Simulation summary

When Y$_2$MnFeO$_6$ (yttrium manganese iron oxide) in No. 14 is calculated with HSE, the calculated minimum direct band gap is 2.25 eV.